First-principles data

tetragonal Ga$_2$GeS in I-42d
functional: r2SCAN
relative energy of the α-NaFeO$_2$-type phase: 295 meV per atom